Calculated properties

We ran r2SCAN+rVV10 on the ligand transfer F* + TiCl4 → Cl* + TiFCl3, which hands Cl to a top Sc atom (originally bonded to 6 F) on ScF3(100) at its sixfold site (1.62 nm² cell) and found that its d(Cl–Sc) of the new bond in the product is 2.51 angstrom.